PBEsol predicts that the band of the umbrella of CH3 bonded to C (one mode per cell) at the reacting site after the step (O)2Hf(NEtMe)2* + H2O → (O)2Hf(NEtMe)(OH)* + HNEtMe (earlier: Hf(NEtMe)4 binds at O-H and loses NEtMe as HNEtMe, then the grafted group loses NEtMe as HNEtMe to another O-H) on OH-terminated amorphous SiO2 (4.1 OH nm⁻²) (lateral cell size 1.5 nm²) (remark: such values missed their lab check in r2SCAN+rVV10; one small patch, and a learned potential made the glass; the product may have lower forms) has a harm. freq. of 1331 cm⁻¹. r2SCAN+rVV10 gives the band of the antisymmetric Ru-B stretch of B bonded to three Ru (the lower in wavenumber of 2 such; one mode per cell) at the reacting site after the step BH3 → BH2* + H* on bare ruthenium (0001) substrate (lateral cell size 1.0 nm²) (remark: such values missed their lab check in r2SCAN+rVV10; the product may have lower forms) a harm. freq. of 397 cm⁻¹ and a harmonic frequency ω of the deuterated analog (D for H) of 369 cm⁻¹. HSE06 at r2SCAN's lattice predicts that a carbon-on-oxygen substitution paired with a magnesium-on-hafnium substitution in orthorhombic HfO2 in #29 (charge +2, at a 3-fold site of O, C1 symmetry, local vibrational mode: the 2nd highest of 3, mainly a stretch of O-C) (remark: its lab check passed, but had no case like this) has a harm. freq. of 1255 cm⁻¹. r2SCAN+rVV10 predicts that the band of the C-O stretch of CO bonded to Ru (the lower in wavenumber of 2 such; one mode per cell) at the reacting site after the step Ru(chd)(CO)3 → Ru(chd)(CO)2* + CO (chd = 1,3-cyclohexadiene) on (0001)-oriented β-Si3N4 with 6.0 NH2 and 6.0 NH surface species per nm² (lateral cell size 1.5 nm²) (remark: such values missed their lab check in r2SCAN+rVV10; the product may have lower forms) has a harm. freq. of 1945 cm⁻¹ and a harmonic frequency ω of the deuterated analog (D for H) of 1944 cm⁻¹.